Computed values

r2SCAN predicts that Cu8Au3 in C2/m has a bulk resistivity times mean free path along the axis where the product is largest of 8.91 ×10⁻¹⁶ Ω m².